Relaxed structures from a DFT study of the reaction SiH3* + H* → SiH2* + H2(g) (elimination from an adsorbed fragment; the group's H leaves with the other site's H) at two bonded surface atoms (In-H and N-SiH3) on otherwise clean InN(10-10)

They can include metastable forms and reference structures, such as a clean host or a free molecule. Learned potentials proposed many of the starting structures, and made any amorphous part.

A slab (H18In48N48Si), relaxed in r2SCAN+rVV10 with the first 48 atoms held:
115
Lattice="14.1508 0 0 0 11.4112 0 0 0 25" pbc="T T F"
H 0 5.147 6
H 3.538 5.147 6
H 7.075 5.147 6
H 10.613 5.147 6
H 0 10.852 6
H 3.538 10.852 6
H 7.075 10.852 6
H 10.613 10.852 6
H 0 2.487 6.701
H 3.538 2.487 6.701
H 7.075 2.487 6.701
H 10.613 2.487 6.701
H 0 8.193 6.701
H 3.538 8.193 6.701
H 7.075 8.193 6.701
H 10.613 8.193 6.701
In 0 0 7.658
In 3.538 0 7.658
In 7.075 0 7.658
In 10.613 0 7.658
N 0 2.165 7.658
N 3.538 2.165 7.658
N 7.075 2.165 7.658
N 10.613 2.165 7.658
In 0 5.706 7.658
In 3.538 5.706 7.658
In 7.075 5.706 7.658
In 10.613 5.706 7.658
N 0 7.87 7.658
N 3.538 7.87 7.658
N 7.075 7.87 7.658
N 10.613 7.87 7.658
In 1.769 2.853 8.68
In 5.307 2.853 8.68
In 8.844 2.853 8.68
In 12.382 2.853 8.68
N 1.769 5.018 8.68
N 5.307 5.018 8.68
N 8.844 5.018 8.68
N 12.382 5.018 8.68
In 1.769 8.558 8.68
In 5.307 8.558 8.68
In 8.844 8.558 8.68
In 12.382 8.558 8.68
N 1.769 10.723 8.68
N 5.307 10.723 8.68
N 8.844 10.723 8.68
N 12.382 10.723 8.68
N 1.767 2.13 10.706
N 5.307 2.131 10.701
N 8.845 2.13 10.706
N 12.38 2.128 10.703
In 1.769 5.664 10.733
In 5.305 5.67 10.723
In 8.839 5.663 10.735
In 12.38 5.658 10.738
N 1.787 7.84 10.706
N 5.309 7.84 10.695
N 8.832 7.839 10.704
N 12.386 7.836 10.706
In 1.768 11.357 10.737
In 5.307 11.362 10.732
In 8.847 11.357 10.738
In 12.383 11.355 10.738
In 3.539 2.823 11.698
In 7.074 2.821 11.699
In 10.614 2.848 11.697
In 14.148 2.847 11.695
In 0.013 8.541 11.704
In 10.609 8.542 11.698
In 3.563 8.573 11.72
In 7.056 8.573 11.715
N 0.002 5.001 11.768
N 3.55 4.979 11.759
N 7.056 4.977 11.768
N 10.605 5.001 11.77
N 0.001 10.695 11.761
N 3.54 10.728 11.765
N 7.074 10.728 11.766
N 10.614 10.697 11.762
N 3.564 2.111 13.802
N 7.054 2.115 13.806
N 10.61 2.107 13.778
N 14.147 2.099 13.773
In 3.464 5.718 13.811
In 7.132 5.714 13.815
N 0.014 7.816 13.795
N 3.566 7.846 13.76
N 7.067 7.842 13.75
N 10.615 7.816 13.786
In 10.612 5.664 13.891
In 14.144 5.662 13.89
In 3.58 11.324 13.9
In 7.036 11.327 13.901
In 0.007 11.352 13.877
In 10.611 11.36 13.877
In 1.764 2.967 14.54
In 12.382 2.982 14.548
In 8.831 8.702 14.539
In 12.388 8.699 14.55
In 5.307 2.981 14.573
In 8.847 2.981 14.552
In 1.799 8.693 14.566
N 1.772 4.986 14.805
N 8.829 5.004 14.82
N 12.378 5.002 14.824
N 5.308 10.638 14.846
N 1.778 10.722 14.812
N 8.839 10.726 14.811
N 12.383 10.721 14.815
N 5.289 5.068 14.855
In 5.312 8.557 14.875
H 5.965 7.264 16.281
H 3.858 6.564 16.445
Si 5.22 5.839 16.52
